DFT results

r²SCAN gives an O atom (bonded to 1 In, 1 Ga and 2 Zn; to 1 In, 1 Ga and 1 Zn without the defect; 3.09 Å from the defect) at interstitial H (charge -1; as a hydroxyl; nearest metals Ga at 2.4 Å, Zn at 2.8 Å, In at 2.9 Å, Ga at 3.0 Å and Ga at 3.2 Å) in low-density non-crystalline InGaZnO4 (mass density 5.24 g/cm³) (remark: not checked against measurements; a learned potential made the glass; it may ionize in a larger cell; metals trap two of the electrons, and in HSE06 such forms are almost never as stable as charge +1; includes a lasting rearrangement of the glass; without the cell's charged background, about 0.2 eV higher per unit of positive charge; with the core hole its sign may differ) an initial-state O 1s binding-energy shift (relative to its element's mean in the defect-free film) of 0.05 eV and an initial-state O 1s binding-energy shift (relative to the same atom without the defect) of 0.20 eV.
r²SCAN predicts that an O atom (bonded to 2 In and 3 Zn; 3.04 Å from the defect) at an O vacancy holding two H (charge 0; as two H on metals; the missing O was bonded to 2 In and 1 Zn; nearest metals Zn at 1.9 Å, In at 2.0 Å, In at 2.1 Å, In at 3.1 Å and In at 3.4 Å) in amorphous In-Zn oxide (In:Zn = 1:1) (remark: not checked against measurements; a learned potential made the glass; includes a lasting rearrangement of the glass; with the core hole its sign may differ) has an initial-state O 1s binding-energy shift (relative to its element's mean in the defect-free film) of 0.05 eV and an initial-state O 1s binding-energy shift (relative to the same atom without the defect) of 0.01 eV.
r²SCAN gives an O atom (bonded to 2 In and 1 Zn; 3.69 Å from the defect) at an O vacancy holding one H (charge -1; as H on metal; the missing O was bonded to 1 Ga and 2 Zn; nearest metals Zn at 1.6 Å, Zn at 1.9 Å, Ga at 2.0 Å, Zn at 2.9 Å and Ga at 3.3 Å) in amorphous mixed oxide of indium, gallium and zinc in the atomic proportions 1:1:2 (remark: not checked against measurements; a learned potential made the glass; it may ionize in a larger cell; metals trap two of the electrons, and in HSE06 such forms are almost never as stable as charge +1; without the cell's charged background, about 0.2 eV higher per unit of positive charge; with the core hole its sign may differ) an initial-state O 1s binding-energy shift (relative to its element's mean in the defect-free film) of -0.74 eV and an initial-state O 1s binding-energy shift (relative to the same atom without the defect) of -0.27 eV.
r²SCAN predicts that an O atom (neighbours Zn at 2.02 Å (which has 4 O), Zn at 2.04 Å (4 O), In at 2.18 Å (5 O), In at 2.21 Å (6 O)) in amorphous mixed oxide of indium, gallium and zinc in the atomic proportions 5:1:3 (pristine, quenched model 3) (remark: not checked against measurements; a learned potential made the glass) has an initial-state O 1s binding-energy shift (relative to its element's mean in the defect-free film) of 0.33 eV.
r²SCAN gives an O atom (bonded to 2 In, 1 Ga and 1 Zn; 2.51 Å from the defect) at an O vacancy (charge 0; the missing O was bonded to 3 In and 1 Zn; nearest metals Zn at 1.5 Å, In at 2.0 Å, In at 2.4 Å, In at 2.7 Å and In at 3.4 Å) in amorphous mixed oxide of indium, gallium and zinc in the atomic proportions 3:1:2 (remark: not checked against measurements; a learned potential made the glass; includes a lasting rearrangement of the glass; with the core hole its sign may differ) an initial-state O 1s binding-energy shift (relative to its element's mean in the defect-free film) of 0.30 eV and an initial-state O 1s binding-energy shift (relative to the same atom without the defect) of 0.32 eV.
r²SCAN predicts that an O atom (bonded to 3 In and 1 Zn; to 2 In and 2 Zn without the defect; 2.35 Å from the defect) at an O vacancy (charge +2; the missing O was bonded to 4 In; nearest metals In at 2.4 Å, In at 2.4 Å, In at 2.5 Å, In at 2.7 Å and Zn at 3.0 Å) in amorphous In-Zn-O with In:Zn = 1:2 (remark: not checked against measurements; a learned potential made the glass; the structure isn't a minimum in HSE06; without the cell's charged background, about 0.2 eV higher per unit of positive charge; with the core hole its sign may differ) has an initial-state O 1s binding-energy shift (relative to its element's mean in the defect-free film) of 0.36 eV and an initial-state O 1s binding-energy shift (relative to the same atom without the defect) of 0.03 eV.
r²SCAN gives an O atom (bonded to 1 In and 3 Zn; 3.19 Å from the defect) at an O vacancy holding one H (charge +1; as H on metal; the missing O was bonded to 1 In, 1 Ga and 1 Zn; nearest metals Ga at 1.7 Å, Zn at 1.9 Å, In at 2.9 Å, Zn at 3.5 Å and Ga at 3.5 Å) in amorphous In-Ga-Zn oxide (In:Ga:Zn = 1:2:1) (remark: not checked against measurements; a learned potential made the glass; includes a lasting rearrangement of the glass; without the cell's charged background, about 0.2 eV higher per unit of positive charge; with the core hole its sign may differ) an initial-state O 1s binding-energy shift (relative to its element's mean in the defect-free film) of 0.09 eV and an initial-state O 1s binding-energy shift (relative to the same atom without the defect) of 0.01 eV.
r²SCAN predicts that an O atom (of a hydroxyl; neighbours Ga at 2.01 Å (which has 5 O), Ga at 2.11 Å (6 O), In at 2.25 Å (5 O); H at 0.991 Å; 0.99 Å from the defect) at an O vacancy holding two H (charge +2; as one H on metal and a hydroxyl; the missing O was bonded to 3 Ga; nearest metals Ga at 1.8 Å, Ga at 2.4 Å, Ga at 2.8 Å, Ga at 2.9 Å and Ga at 3.1 Å) in amorphous mixed oxide of indium, gallium and zinc in the atomic proportions 1:4:1 (remark: not checked against measurements; a learned potential made the glass; without the cell's charged background, about 0.2 eV higher per unit of positive charge; with the core hole its sign may differ) has an initial-state O 1s binding-energy shift (relative to its element's mean in the defect-free film) of 0.98 eV and an initial-state O 1s binding-energy shift (relative to the same atom without the defect) of 1.34 eV.
r²SCAN predicts that an O atom (bonded to 2 In and 1 Ga; to 3 In and 1 Ga without the defect; 3.26 Å from the defect) at interstitial H (charge -1; as a hydroxyl; nearest metals In at 2.6 Å, In at 2.7 Å, In at 3.0 Å, Zn at 3.0 Å and In at 3.2 Å) in amorphous mixed oxide of indium, gallium and zinc in the atomic proportions 4:2:3 (remark: not checked against measurements; a learned potential made the glass; metals trap two of the electrons, and in HSE06 such forms are almost never as stable as charge +1; without the cell's charged background, about 0.2 eV higher per unit of positive charge; with the core hole its sign may differ) has an initial-state O 1s binding-energy shift (relative to its element's mean in the defect-free film) of -0.66 eV and an initial-state O 1s binding-energy shift (relative to the same atom without the defect) of -1.02 eV.
r²SCAN predicts that an O atom (bonded to 3 In and 1 Ga; 3.51 Å from the defect) at interstitial H (charge +1; as a hydroxyl; nearest metals Ga at 2.5 Å, Ga at 2.6 Å, In at 2.7 Å, In at 2.8 Å and In at 2.9 Å) in amorphous In-Ga-O with In:Ga = 2:1 (remark: not checked against measurements; a learned potential made the glass; without the cell's charged background, about 0.2 eV higher per unit of positive charge; with the core hole its sign may differ) has an initial-state O 1s binding-energy shift (relative to its element's mean in the defect-free film) of 0.27 eV and an initial-state O 1s binding-energy shift (relative to the same atom without the defect) of 0.20 eV.
r²SCAN predicts that an O atom (bonded to 2 In and 2 Zn; 4.00 Å from the defect) at an O vacancy (charge +2; the missing O was bonded to 1 Ga and 3 Zn; nearest metals Zn at 2.2 Å, Ga at 2.5 Å, Zn at 2.6 Å, Zn at 2.7 Å and Zn at 3.4 Å) in amorphous mixed oxide of indium, gallium and zinc in the atomic proportions 1:3:6 (remark: not checked against measurements; a learned potential made the glass; without the cell's charged background, about 0.2 eV higher per unit of positive charge; with the core hole its sign may differ) has an initial-state O 1s binding-energy shift (relative to its element's mean in the defect-free film) of 0.06 eV and an initial-state O 1s binding-energy shift (relative to the same atom without the defect) of 0.14 eV.
r²SCAN predicts that an O atom (bonded to 1 Ga and 2 Zn; to 1 Ga and 3 Zn without the defect; 2.71 Å from the defect) at an O vacancy holding one H (charge +1; as H on metal; the missing O was bonded to 1 Ga and 2 Zn; nearest metals Ga at 1.9 Å, Zn at 2.0 Å, Zn at 2.8 Å, Zn at 3.0 Å and Zn at 3.3 Å) in amorphous In-Ga-Zn oxide (In:Ga:Zn = 2:1:1) (remark: not checked against measurements; a learned potential made the glass; without the cell's charged background, about 0.2 eV higher per unit of positive charge; with the core hole its sign may differ) has an initial-state O 1s binding-energy shift (relative to its element's mean in the defect-free film) of 0.11 eV and an initial-state O 1s binding-energy shift (relative to the same atom without the defect) of 0.23 eV.
r²SCAN gives an O atom (bonded to 3 In and 1 Ga; 3.25 Å from the defect) at interstitial H (charge +1; as a hydroxyl; nearest metals In at 2.4 Å, Ga at 2.6 Å, In at 2.7 Å, In at 2.9 Å and Ga at 3.2 Å) in amorphous In-Ga oxide (In:Ga = 3:1) (remark: not checked against measurements; a learned potential made the glass; without the cell's charged background, about 0.2 eV higher per unit of positive charge; with the core hole its sign may differ) an initial-state O 1s binding-energy shift (relative to its element's mean in the defect-free film) of 0.42 eV and an initial-state O 1s binding-energy shift (relative to the same atom without the defect) of 0.12 eV.
r²SCAN predicts that an O atom (bonded to 1 In, 1 Ga and 1 Zn; 3.26 Å from the defect) at an O vacancy (charge 0; the missing O was bonded to 1 In and 2 Ga; nearest metals Ga at 1.5 Å, Ga at 1.6 Å, In at 2.7 Å, Zn at 3.3 Å and In at 3.5 Å) in amorphous mixed oxide of indium, gallium and zinc in the atomic proportions 1:3:2 (remark: not checked against measurements; a learned potential made the glass; with the core hole its sign may differ) has an initial-state O 1s binding-energy shift (relative to its element's mean in the defect-free film) of -0.08 eV and an initial-state O 1s binding-energy shift (relative to the same atom without the defect) of -0.22 eV.
r²SCAN predicts that an O atom (bonded to 3 Ga; 2.74 Å from the defect) at interstitial H (charge -1; as H on metal; nearest metals Zn at 1.6 Å, Ga at 2.2 Å, Ga at 2.4 Å, Ga at 2.9 Å and Ga at 3.0 Å) in amorphous Ga-Zn-O with Ga:Zn = 1:1 (remark: not checked against measurements; a learned potential made the glass; usually not the lowest form at this charge; without the cell's charged background, about 0.2 eV higher per unit of positive charge; with the core hole its sign may differ) has an initial-state O 1s binding-energy shift (relative to its element's mean in the defect-free film) of 0.58 eV and an initial-state O 1s binding-energy shift (relative to the same atom without the defect) of -0.08 eV.
r²SCAN gives an O atom (bonded to 4 In; 2.71 Å from the defect) at an O vacancy holding one H (charge +1; as H on metal; the missing O was bonded to 4 In; nearest metals In at 2.1 Å, In at 2.2 Å, In at 2.6 Å, In at 3.0 Å and In at 3.5 Å) in amorphous In-Zn-O with In:Zn = 2:1 (remark: not checked against measurements; a learned potential made the glass; without the cell's charged background, about 0.2 eV higher per unit of positive charge; with the core hole its sign may differ) an initial-state O 1s binding-energy shift (relative to its element's mean in the defect-free film) of -0.33 eV and an initial-state O 1s binding-energy shift (relative to the same atom without the defect) of 0.15 eV.
r²SCAN gives an O atom (bonded to 2 In, 1 Ga and 1 Zn; 3.72 Å from the defect) at interstitial H (charge +1; as a hydroxyl; nearest metals Zn at 2.3 Å, Ga at 2.5 Å, Zn at 2.5 Å, In at 2.6 Å and Zn at 2.9 Å) in amorphous mixed oxide of indium, gallium and zinc in the atomic proportions 1:1:4 (remark: not checked against measurements; a learned potential made the glass; includes a lasting rearrangement of the glass; without the cell's charged background, about 0.2 eV higher per unit of positive charge; with the core hole its sign may differ) an initial-state O 1s binding-energy shift (relative to its element's mean in the defect-free film) of 0.34 eV and an initial-state O 1s binding-energy shift (relative to the same atom without the defect) of 0.12 eV.
r²SCAN gives an O atom (bonded to 4 In; 3.67 Å from the defect) at an O vacancy holding two H (charge 0; as two H on metals; the missing O was bonded to 4 In; nearest metals In at 2.1 Å, In at 2.2 Å, In at 2.3 Å, In at 2.3 Å and In at 3.4 Å) in amorphous mixed oxide of indium, gallium and zinc in the atomic proportions 10:1:1 (remark: not checked against measurements; a learned potential made the glass; with the core hole its sign may differ) an initial-state O 1s binding-energy shift (relative to its element's mean in the defect-free film) of -0.26 eV and an initial-state O 1s binding-energy shift (relative to the same atom without the defect) of -0.22 eV.
r²SCAN predicts that an O atom (bonded to 1 In and 2 Ga; 2.70 Å from the defect) at interstitial H (charge -1; as H on metal; nearest metals In at 1.7 Å, Ga at 2.5 Å, Ga at 2.6 Å, Zn at 3.2 Å and Ga at 3.3 Å) in amorphous mixed oxide of indium, gallium and zinc in the atomic proportions 2:2:1 (remark: not checked against measurements; a learned potential made the glass; usually not the lowest form at this charge; includes a lasting rearrangement of the glass; without the cell's charged background, about 0.2 eV higher per unit of positive charge; with the core hole its sign may differ) has an initial-state O 1s binding-energy shift (relative to its element's mean in the defect-free film) of -0.04 eV and an initial-state O 1s binding-energy shift (relative to the same atom without the defect) of -0.06 eV.
r²SCAN gives an O atom (bonded to 4 In; 3.94 Å from the defect) at interstitial H (charge +1; as a hydroxyl; nearest metals Zn at 2.2 Å, Zn at 2.3 Å, Zn at 2.4 Å, In at 2.8 Å and In at 2.9 Å) in amorphous mixed oxide of indium, gallium and zinc in the atomic proportions 5:1:6 (remark: not checked against measurements; a learned potential made the glass; without the cell's charged background, about 0.2 eV higher per unit of positive charge; with the core hole its sign may differ) an initial-state O 1s binding-energy shift (relative to its element's mean in the defect-free film) of -0.24 eV and an initial-state O 1s binding-energy shift (relative to the same atom without the defect) of 0.23 eV.
r²SCAN gives an O atom (bonded to 3 In and 1 Zn; 2.80 Å from the defect) at an O vacancy holding one H (charge +1; as H on metal; the missing O was bonded to 2 In, 1 Ga and 1 Zn; nearest metals In at 2.1 Å, Ga at 2.1 Å, In at 2.2 Å, Zn at 2.4 Å and Zn at 3.4 Å) in amorphous mixed oxide of indium, gallium and zinc in the atomic proportions 4:1:1 (remark: not checked against measurements; a learned potential made the glass; without the cell's charged background, about 0.2 eV higher per unit of positive charge; with the core hole its sign may differ) an initial-state O 1s binding-energy shift (relative to its element's mean in the defect-free film) of -0.13 eV and an initial-state O 1s binding-energy shift (relative to the same atom without the defect) of -0.01 eV.
r²SCAN predicts that an O atom (bonded to 2 In and 1 Ga; 3.69 Å from the defect) at an O vacancy (charge +2; the missing O was bonded to 1 In and 3 Ga; nearest metals In at 2.0 Å, Ga at 2.2 Å, Ga at 2.4 Å, Ga at 2.8 Å and Ga at 3.3 Å) in amorphous In-Ga-O with In:Ga = 1:5 (remark: not checked against measurements; a learned potential made the glass; includes a lasting rearrangement of the glass; without the cell's charged background, about 0.2 eV higher per unit of positive charge; with the core hole its sign may differ) has an initial-state O 1s binding-energy shift (relative to its element's mean in the defect-free film) of -0.23 eV and an initial-state O 1s binding-energy shift (relative to the same atom without the defect) of 0.11 eV.
r²SCAN predicts that an O atom (bonded to 2 In and 2 Zn; 3.28 Å from the defect) at an O vacancy (charge +2; the missing O was bonded to 3 In and 1 Zn; nearest metals Zn at 1.7 Å, In at 2.6 Å, In at 2.7 Å, In at 2.8 Å and Zn at 3.2 Å) in amorphous In-Zn-O with In:Zn = 1:3 (remark: not checked against measurements; a learned potential made the glass; includes a lasting rearrangement of the glass; without the cell's charged background, about 0.2 eV higher per unit of positive charge; with the core hole its sign may differ) has an initial-state O 1s binding-energy shift (relative to its element's mean in the defect-free film) of -0.02 eV and an initial-state O 1s binding-energy shift (relative to the same atom without the defect) of 0.03 eV.
r²SCAN gives an O atom (bonded to 3 Ga; 2.56 Å from the defect) at interstitial H (charge -1; as a hydroxyl; nearest metals Ga at 2.3 Å, Ga at 2.5 Å, In at 2.7 Å, Ga at 2.9 Å and In at 3.1 Å) in amorphous In-Ga-O with In:Ga = 1:2 (remark: not checked against measurements; a learned potential made the glass; metals trap two of the electrons, and in HSE06 such forms are almost never as stable as charge +1; without the cell's charged background, about 0.2 eV higher per unit of positive charge; with the core hole its sign may differ) an initial-state O 1s binding-energy shift (relative to its element's mean in the defect-free film) of -0.62 eV and an initial-state O 1s binding-energy shift (relative to the same atom without the defect) of 0.16 eV.
r²SCAN predicts that an O atom (neighbours Ga at 1.87 Å (which has 5 O), In at 2.18 Å (5 O), In at 2.25 Å (6 O), In at 2.30 Å (5 O)) in amorphous In-Ga-Zn oxide (In:Ga:Zn = 3:1:1) (defect-free, quenched sample 3) (remark: not checked against measurements; a learned potential made the glass) has an initial-state O 1s binding-energy shift (relative to its element's mean in the defect-free film) of 0.30 eV.
r²SCAN gives an O atom (bonded to 3 Ga; 2.77 Å from the defect) at an O vacancy holding one H (charge +1; as H on metal; the missing O was bonded to 1 In and 2 Ga; nearest metals Ga at 1.7 Å, In at 2.0 Å, Ga at 2.8 Å, Ga at 2.9 Å and Ga at 3.3 Å) in amorphous In-Ga-Zn oxide (In:Ga:Zn = 2:3:1) (remark: not checked against measurements; a learned potential made the glass; without the cell's charged background, about 0.2 eV higher per unit of positive charge; with the core hole its sign may differ) an initial-state O 1s binding-energy shift (relative to its element's mean in the defect-free film) of 0.72 eV and an initial-state O 1s binding-energy shift (relative to the same atom without the defect) of -0.14 eV.